Relaxed structures from a DFT study of Cd on Si's site at the Lomer edge dislocation in Si (Fd-3m)

They can include metastable forms and reference structures, such as a clean host or a free molecule. Learned potentials proposed many of the starting structures, and made any amorphous part.

The defect in the dipole's cell (CdSi559), relaxed in r2SCAN:
560
Lattice="19.118 -19.3038 -1.9265 19.1181 19.3038 1.9234 0 0 15.3992" pbc="T T T"
Si 19.205 -17.247 -0.001
Si 21.22 -15.862 -0.002
Si 17.393 -15.842 -0.002
Si 15.892 -11.687 -0.003
Si 19.632 -11.734 -0.005
Si 23.474 -11.721 -0.005
Si 12.123 -11.568 -0.002
Si 25.453 -10.351 -0.007
Si 14.047 -10.301 -0.001
Si 17.781 -10.321 -0.004
Si 21.556 -10.334 -0.007
Si 8.276 -6.477 0.001
Si 12.114 -6.477 0.001
Si 15.822 -6.315 0.001
Si 19.529 -6.187 -0.004
Si 23.41 -6.123 -0.016
Si 31.313 -6.059 0.019
Si 27.385 -5.988 -0.023
Si 10.195 -5.24 0.001
Si 6.495 -5.026 0.001
Si 13.896 -5.025 0.001
Si 17.572 -4.813 -0.001
Si 21.392 -4.786 -0.005
Si 25.315 -4.664 -0.025
Si 33.368 -4.748 0.001
Si 29.398 -4.578 -0.012
Si 9.001 -1.245 0
Si 11.382 -1.245 0.001
Si 5.416 -0.764 0.001
Si 14.962 -0.762 0
Si 1.55 -0.708 0.001
Si 18.822 -0.701 0.002
Si 35.919 -0.669 -0.002
Si 22.678 -0.643 0.013
Si 31.986 -0.558 -0.006
Si 26.525 -0.535 0.11
Si 18.855 -18.591 1.924
Si 17.583 -14.485 1.922
Si 21.399 -14.49 1.922
Si 19.534 -13.103 1.921
Si 23.399 -13.125 1.92
Si 15.822 -13.001 1.921
Si 10.194 -9.02 1.927
Si 14.046 -9.02 1.926
Si 17.782 -8.986 1.922
Si 21.557 -8.938 1.913
Si 25.459 -8.911 1.915
Si 29.317 -8.912 1.918
Si 8.265 -7.752 1.926
Si 12.125 -7.752 1.926
Si 15.89 -7.628 1.925
Si 19.626 -7.557 1.92
Si 23.479 -7.544 1.912
Si 27.384 -7.451 1.906
Si 10.193 -3.994 1.925
Si 6.584 -3.724 1.926
Si 13.8 -3.724 1.925
Si 17.378 -3.458 1.924
Si 21.203 -3.425 1.925
Si 25.159 -3.315 1.93
Si 33.478 -3.345 1.923
Si 29.324 -3.1 1.91
Si 8.504 -2.478 1.925
Si 11.88 -2.478 1.925
Si 4.99 -2.098 1.925
Si 15.392 -2.096 1.924
Si 19.184 -2.047 1.923
Si 23.044 -2.009 1.923
Si 35.58 -2.021 1.923
Si 31.583 -1.897 1.923
Si 7.939 1.899 1.924
Si 12.44 1.899 1.925
Si 3.942 2.025 1.925
Si 16.436 2.027 1.925
Si 20.289 2.065 1.928
Si 24.061 2.12 1.946
Si 34.528 2.096 1.922
Si 27.62 2.463 1.926
Si 30.991 2.45 1.912
Si 10.189 3.117 1.924
Si 6.045 3.349 1.923
Si 14.334 3.348 1.925
Si 18.277 3.443 1.926
Si 22.092 3.481 1.937
Si 25.698 3.708 1.924
Si 32.913 3.703 1.919
Si 29.312 3.978 1.923
Si 8.259 7.497 1.922
Si 12.131 7.491 1.923
Si 16.038 7.57 1.924
Si 19.877 7.564 1.923
Si 23.614 7.618 1.924
Si 27.38 7.738 1.924
Si 10.197 8.94 1.921
Si 14.062 8.935 1.924
Si 17.957 8.957 1.924
Si 21.726 8.981 1.924
Si 25.459 9.004 1.925
Si 29.312 9.004 1.924
Si 23.688 12.989 1.925
Si 16.133 13.13 1.929
Si 19.989 13.104 1.926
Si 18.13 14.495 1.925
Si 21.939 14.486 1.924
Si 27.048 -1.858 1.973
Si 19.205 -17.247 3.848
Si 21.22 -15.861 3.847
Si 17.394 -15.841 3.848
Si 15.89 -11.69 3.849
Si 19.631 -11.734 3.844
Si 23.474 -11.721 3.844
Si 25.453 -10.351 3.841
Si 17.779 -10.323 3.847
Si 21.555 -10.335 3.841
Si 15.821 -6.314 3.85
Si 19.525 -6.192 3.846
Si 23.395 -6.157 3.844
Si 27.356 -6.019 3.842
Si 31.282 -6.033 3.845
Si 13.894 -5.026 3.85
Si 17.571 -4.816 3.848
Si 21.389 -4.802 3.845
Si 25.286 -4.731 3.842
Si 33.346 -4.741 3.847
Si 29.321 -4.56 3.838
Si 9.001 -1.244 3.849
Si 11.382 -1.245 3.85
Si 5.413 -0.764 3.85
Si 14.967 -0.763 3.849
Si 18.836 -0.705 3.849
Si 22.708 -0.661 3.85
Si 35.912 -0.667 3.848
Si 31.971 -0.548 3.848
Si 7.546 0.548 3.849
Si 12.834 0.548 3.849
Si 3.607 0.671 3.85
Si 16.773 0.672 3.848
Si 20.646 0.715 3.847
Si 34.103 0.765 3.848
Si 10.191 4.58 3.848
Si 6.171 4.749 3.848
Si 14.211 4.746 3.849
Si 25.606 5.015 3.849
Si 33.013 5.01 3.844
Si 29.313 5.227 3.849
Si 8.231 6.047 3.847
Si 12.152 6.043 3.848
Si 23.68 6.306 3.85
Si 27.393 6.462 3.849
Si 31.234 6.463 3.848
Si 22.124 15.843 3.849
Si 18.302 15.867 3.85
Si 20.316 17.251 3.849
Si 12.121 -11.572 3.855
Si 14.046 -10.304 3.853
Si 8.274 -6.476 3.851
Si 12.112 -6.476 3.85
Si 10.193 -5.24 3.85
Si 6.492 -5.025 3.85
Si 1.546 -0.708 3.85
Si 26.654 -0.545 3.884
Si 24.518 0.77 3.853
Si 28.12 1.238 3.855
Si 30.503 1.234 3.851
Si 18.103 4.812 3.85
Si 21.91 4.831 3.857
Si 16.105 6.17 3.85
Si 19.964 6.205 3.853
Si 17.962 10.346 3.85
Si 21.73 10.315 3.85
Si 25.461 10.287 3.85
Si 14.073 10.358 3.857
Si 16.049 11.73 3.852
Si 19.887 11.738 3.851
Si 23.618 11.676 3.85
Si 12.157 11.806 3.858
Si 18.855 -18.591 5.773
Si 17.583 -14.485 5.773
Si 21.4 -14.489 5.772
Si 19.535 -13.101 5.771
Si 23.399 -13.124 5.771
Si 15.822 -13.001 5.777
Si 10.193 -9.019 5.777
Si 14.045 -9.017 5.776
Si 17.779 -8.987 5.773
Si 21.55 -8.949 5.769
Si 25.453 -8.921 5.77
Si 29.314 -8.916 5.77
Si 8.263 -7.751 5.776
Si 12.123 -7.752 5.776
Si 15.889 -7.627 5.775
Si 19.622 -7.561 5.771
Si 23.467 -7.563 5.768
Si 27.379 -7.468 5.769
Si 10.192 -3.993 5.775
Si 6.583 -3.723 5.775
Si 13.801 -3.724 5.774
Si 17.381 -3.459 5.772
Si 21.207 -3.432 5.77
Si 25.162 -3.334 5.766
Si 33.471 -3.344 5.773
Si 29.322 -3.11 5.771
Si 8.504 -2.478 5.774
Si 11.88 -2.479 5.775
Si 4.988 -2.098 5.775
Si 15.394 -2.097 5.773
Si 19.189 -2.05 5.772
Si 23.05 -2.017 5.769
Si 35.576 -2.021 5.772
Si 27.064 -1.895 5.771
Si 31.577 -1.896 5.773
Si 7.938 1.899 5.773
Si 12.441 1.899 5.773
Si 3.942 2.025 5.774
Si 16.44 2.025 5.773
Si 20.298 2.057 5.771
Si 24.089 2.103 5.772
Si 34.527 2.098 5.772
Si 27.625 2.477 5.776
Si 31.002 2.469 5.776
Si 10.189 3.117 5.773
Si 6.045 3.349 5.773
Si 14.335 3.347 5.773
Si 18.283 3.439 5.772
Si 22.106 3.467 5.773
Si 25.7 3.715 5.776
Si 32.923 3.714 5.774
Si 29.317 3.988 5.778
Si 8.258 7.495 5.771
Si 12.128 7.491 5.773
Si 16.038 7.568 5.777
Si 19.873 7.571 5.775
Si 23.616 7.617 5.776
Si 27.381 7.735 5.777
Si 10.193 8.94 5.77
Si 14.063 8.93 5.779
Si 17.953 8.96 5.776
Si 21.727 8.98 5.775
Si 25.461 9.003 5.776
Si 29.312 9.002 5.776
Si 23.684 12.99 5.774
Si 16.118 13.135 5.775
Si 19.982 13.106 5.774
Si 18.119 14.496 5.774
Si 21.933 14.486 5.774
Si 19.205 -17.247 7.698
Si 21.22 -15.861 7.697
Si 17.393 -15.841 7.698
Si 15.891 -11.688 7.702
Si 19.631 -11.735 7.699
Si 23.474 -11.721 7.697
Si 12.122 -11.568 7.705
Si 25.453 -10.353 7.698
Si 14.046 -10.302 7.702
Si 17.78 -10.322 7.699
Si 21.554 -10.337 7.697
Si 8.274 -6.476 7.701
Si 12.112 -6.476 7.7
Si 15.821 -6.313 7.699
Si 19.524 -6.192 7.695
Si 23.393 -6.159 7.69
Si 27.355 -6.02 7.696
Si 31.282 -6.034 7.698
Si 10.193 -5.24 7.7
Si 6.492 -5.025 7.7
Si 13.894 -5.026 7.699
Si 17.571 -4.815 7.697
Si 21.388 -4.802 7.694
Si 25.284 -4.734 7.687
Si 33.346 -4.741 7.698
Si 29.321 -4.562 7.702
Si 9.001 -1.244 7.699
Si 11.382 -1.245 7.699
Si 5.413 -0.764 7.699
Si 14.967 -0.763 7.697
Si 1.546 -0.708 7.699
Si 18.835 -0.705 7.695
Si 22.706 -0.662 7.689
Si 35.912 -0.667 7.697
Si 26.651 -0.546 7.659
Si 31.972 -0.549 7.698
Si 7.546 0.548 7.699
Si 12.834 0.548 7.698
Si 3.607 0.671 7.699
Si 16.773 0.672 7.697
Si 20.645 0.715 7.695
Si 24.516 0.77 7.69
Si 34.103 0.765 7.697
Si 28.12 1.234 7.697
Si 30.503 1.233 7.701
Si 10.19 4.58 7.697
Si 6.171 4.749 7.697
Si 14.211 4.745 7.697
Si 18.105 4.809 7.696
Si 21.911 4.829 7.69
Si 25.607 5.011 7.704
Si 33.013 5.008 7.705
Si 29.307 5.218 7.712
Si 8.23 6.046 7.697
Si 12.15 6.043 7.697
Si 16.108 6.165 7.697
Si 19.965 6.203 7.695
Si 23.681 6.303 7.701
Si 27.392 6.46 7.705
Si 31.23 6.457 7.707
Si 17.957 10.348 7.7
Si 21.727 10.317 7.699
Si 25.459 10.288 7.7
Si 14.061 10.371 7.698
Si 16.042 11.735 7.699
Si 19.883 11.739 7.699
Si 23.616 11.677 7.699
Si 12.136 11.827 7.698
Si 22.121 15.843 7.699
Si 18.298 15.867 7.699
Si 20.313 17.251 7.698
Si 18.859 -18.592 9.622
Si 17.581 -14.486 9.624
Si 21.399 -14.49 9.622
Si 19.533 -13.104 9.623
Si 23.398 -13.126 9.622
Si 15.82 -13.003 9.626
Si 10.194 -9.018 9.626
Si 14.047 -9.016 9.625
Si 17.782 -8.985 9.623
Si 21.555 -8.942 9.623
Si 25.459 -8.913 9.624
Si 29.318 -8.913 9.622
Si 8.264 -7.751 9.625
Si 12.125 -7.751 9.625
Si 15.891 -7.626 9.624
Si 19.626 -7.558 9.621
Si 23.475 -7.55 9.621
Si 27.384 -7.453 9.632
Si 10.192 -3.993 9.624
Si 6.584 -3.723 9.625
Si 13.8 -3.724 9.623
Si 17.378 -3.457 9.62
Si 21.202 -3.426 9.614
Si 25.154 -3.323 9.598
Si 33.478 -3.346 9.622
Si 29.326 -3.104 9.631
Si 8.504 -2.478 9.624
Si 11.88 -2.478 9.624
Si 4.99 -2.098 9.624
Si 15.392 -2.096 9.622
Si 19.184 -2.047 9.62
Si 23.042 -2.01 9.615
Si 35.581 -2.021 9.621
Si 27.047 -1.87 9.566
Si 31.583 -1.898 9.623
Si 7.938 1.9 9.623
Si 12.44 1.899 9.623
Si 3.942 2.026 9.624
Si 16.435 2.027 9.62
Si 20.287 2.064 9.616
Si 24.059 2.119 9.597
Si 34.527 2.096 9.623
Si 27.614 2.443 9.633
Si 30.991 2.445 9.642
Si 10.188 3.118 9.623
Si 6.045 3.35 9.623
Si 14.333 3.347 9.622
Si 18.276 3.442 9.621
Si 22.091 3.48 9.611
Si 25.7 3.703 9.631
Si 32.912 3.702 9.63
Si 29.306 3.966 9.64
Si 8.258 7.495 9.623
Si 12.129 7.491 9.622
Si 16.04 7.566 9.619
Si 19.878 7.563 9.623
Si 23.614 7.617 9.625
Si 27.38 7.738 9.627
Si 10.193 8.939 9.623
Si 14.064 8.929 9.617
Si 17.957 8.955 9.622
Si 21.726 8.98 9.623
Si 25.458 9.003 9.625
Si 29.311 9.004 9.626
Si 23.684 12.991 9.623
Si 16.118 13.135 9.624
Si 19.982 13.106 9.624
Si 18.119 14.496 9.624
Si 21.933 14.486 9.624
Si 26.508 -0.544 11.419
Si 19.203 -17.248 11.548
Si 21.219 -15.862 11.547
Si 17.39 -15.843 11.548
Si 15.892 -11.687 11.549
Si 19.632 -11.734 11.548
Si 23.474 -11.721 11.546
Si 25.453 -10.352 11.547
Si 14.047 -10.302 11.55
Si 17.781 -10.321 11.548
Si 21.555 -10.334 11.547
Si 12.114 -6.476 11.549
Si 15.823 -6.313 11.548
Si 19.527 -6.187 11.545
Si 23.403 -6.133 11.545
Si 31.314 -6.061 11.523
Si 10.195 -5.24 11.549
Si 6.495 -5.025 11.55
Si 13.896 -5.025 11.548
Si 17.572 -4.812 11.546
Si 21.391 -4.788 11.543
Si 25.305 -4.681 11.548
Si 33.368 -4.749 11.544
Si 9.001 -1.245 11.549
Si 11.381 -1.245 11.549
Si 5.416 -0.764 11.549
Si 14.961 -0.762 11.547
Si 1.551 -0.708 11.549
Si 18.819 -0.702 11.543
Si 35.92 -0.669 11.546
Si 22.67 -0.643 11.526
Si 7.547 0.548 11.548
Si 12.831 0.549 11.548
Si 3.61 0.671 11.549
Si 16.763 0.675 11.546
Si 20.623 0.724 11.541
Si 24.477 0.794 11.512
Si 34.108 0.761 11.546
Si 10.191 4.58 11.548
Si 6.171 4.748 11.548
Si 14.212 4.745 11.548
Si 18.104 4.81 11.547
Si 21.918 4.819 11.549
Si 8.231 6.046 11.548
Si 12.152 6.043 11.548
Si 16.106 6.169 11.547
Si 19.97 6.197 11.549
Si 23.679 6.303 11.549
Si 17.963 10.344 11.546
Si 21.729 10.315 11.548
Si 25.459 10.288 11.549
Si 14.073 10.357 11.539
Si 16.049 11.729 11.545
Si 19.887 11.737 11.547
Si 23.618 11.677 11.548
Si 12.157 11.804 11.537
Si 22.123 15.843 11.548
Si 18.302 15.867 11.548
Si 20.316 17.251 11.548
Si 12.122 -11.568 11.551
Si 8.276 -6.476 11.55
Si 27.383 -5.991 11.559
Si 29.398 -4.58 11.553
Si 31.988 -0.561 11.554
Si 28.08 1.182 11.567
Si 30.479 1.193 11.561
Si 25.604 5.011 11.552
Si 33.01 5.007 11.553
Si 29.303 5.219 11.558
Si 27.388 6.461 11.551
Si 31.227 6.456 11.552
Si 25.016 -3.273 13.448
Si 18.859 -18.592 13.474
Si 17.581 -14.486 13.472
Si 21.399 -14.49 13.472
Si 19.533 -13.104 13.471
Si 23.398 -13.126 13.471
Si 15.82 -13.003 13.472
Si 10.195 -9.018 13.475
Si 14.048 -9.016 13.474
Si 17.784 -8.983 13.472
Si 21.56 -8.936 13.469
Si 25.459 -8.911 13.469
Si 29.321 -8.912 13.47
Si 8.264 -7.751 13.475
Si 12.126 -7.751 13.475
Si 15.892 -7.625 13.473
Si 19.628 -7.554 13.47
Si 23.481 -7.539 13.468
Si 27.387 -7.458 13.469
Si 10.194 -3.995 13.475
Si 6.589 -3.725 13.475
Si 13.797 -3.726 13.474
Si 17.366 -3.46 13.472
Si 21.167 -3.423 13.468
Si 33.559 -3.36 13.473
Si 29.555 -3.157 13.468
Si 8.507 -2.479 13.474
Si 11.879 -2.478 13.474
Si 4.998 -2.098 13.475
Si 15.385 -2.094 13.473
Si 19.163 -2.039 13.472
Si 22.984 -1.973 13.467
Si 35.624 -2.028 13.472
Cd 27.323 -1.879 13.477
Si 31.691 -1.938 13.473
Si 7.939 1.899 13.473
Si 12.44 1.899 13.473
Si 3.941 2.025 13.474
Si 16.436 2.027 13.473
Si 20.291 2.062 13.472
Si 24.086 2.093 13.475
Si 34.524 2.094 13.472
Si 27.604 2.44 13.481
Si 30.981 2.443 13.477
Si 10.189 3.118 13.473
Si 6.045 3.349 13.473
Si 14.334 3.348 13.473
Si 18.278 3.442 13.473
Si 22.107 3.461 13.474
Si 25.694 3.707 13.476
Si 32.906 3.697 13.474
Si 29.296 3.962 13.477
Si 8.259 7.496 13.473
Si 12.131 7.491 13.473
Si 16.038 7.57 13.473
Si 19.877 7.564 13.473
Si 23.614 7.617 13.474
Si 27.38 7.738 13.475
Si 10.197 8.939 13.473
Si 14.063 8.934 13.472
Si 17.957 8.957 13.473
Si 21.726 8.98 13.473
Si 25.458 9.004 13.474
Si 29.311 9.004 13.474
Si 23.687 12.989 13.473
Si 16.133 13.129 13.469
Si 19.989 13.104 13.472
Si 18.13 14.495 13.473
Si 21.938 14.486 13.473
Si 7.547 0.548 15.399
Si 12.831 0.549 15.399
Si 3.61 0.671 15.4
Si 16.765 0.675 15.399
Si 20.627 0.724 15.402
Si 24.485 0.793 15.436
Si 34.107 0.761 15.398
Si 28.08 1.199 15.406
Si 30.476 1.198 15.395
Si 10.191 4.58 15.398
Si 6.171 4.748 15.398
Si 14.212 4.745 15.398
Si 18.104 4.811 15.398
Si 21.918 4.819 15.398
Si 25.604 5.012 15.399
Si 33.01 5.007 15.395
Si 29.305 5.22 15.396
Si 8.232 6.046 15.397
Si 12.153 6.043 15.398
Si 16.107 6.169 15.399
Si 19.97 6.198 15.398
Si 23.679 6.304 15.399
Si 27.389 6.461 15.399
Si 31.227 6.457 15.397
Si 17.962 10.346 15.398
Si 21.729 10.316 15.398
Si 25.46 10.288 15.399
Si 14.067 10.368 15.398
Si 16.048 11.733 15.398
Si 19.886 11.739 15.398
Si 23.618 11.677 15.399
Si 12.15 11.823 15.397
Si 22.137 15.841 15.399
Si 18.334 15.862 15.399
Si 20.334 17.25 15.398
